DFT results

rev-vdW-DF2 gives the reaction Rh(MeCp)* + O* → Rh* + cyclo[C(CH3)(O)CHCHCHCH]* on Rh(211) (remark: the saddle is only one stage's, and another may be higher; a much lower path may exist; DFT didn't follow the whole path) a Rh-C distance in the transition state (breaking bond) of 2.15 Å, a C-O distance in the transition state (forming bond) of 2.04 Å, a magnitude of the transition state's imaginary frequency (rigid slab) of 439 cm-1, a net Bader charge on the adsorbate in the transition state of -0.34 e and a zero-point correction to the forward barrier of -0.02 eV.